First-principles data

- TaMnPt2 in I4/mmm, (100) surface, 7.7 Å film: r2SCAN meta-GGA work function φ 4.66 eV